| formula | space group | case | theory | remark | ionization potential (IP) [eV] |
|---|---|---|---|---|---|
| InBP₂ | P3m1 | (11-20)-oriented surface, 9.0 Å film | rMS-RPBEl | - | 4.74 |
| Mo₂Te₂SeS | - | free-standing 2D crystal | DFT-PBEsol | doubtful | 5.12 |
| KCdSbCl₆ | P312 | (11-20)-oriented surface, 10.3 Å film | N12 | - | 6.94 |
| CsTl₂NbTe₄ | I-42m | (001)-oriented surface, 18.0 Å film | DFT-r2SCAN | - | 5.50 |
| CuHgInTe₃ | Cm | (010)-oriented surface, 11.1 Å film | DFT-HSE06 | - | 5.23 |
| RhTaO₄ | P2/c | (001)-oriented surface, 5.1 Å film | DFT-r2SCAN | - | 5.91 |
| GaAlCl₄ | P2₁/c | (001)-oriented surface, 9.4 Å film | DFT-PBEsol | - | 7.04 |
| Rb₅Cl₄I | C2/m | (100)-oriented surface, 20.5 Å film | vdW-DF2 | - | 4.69 |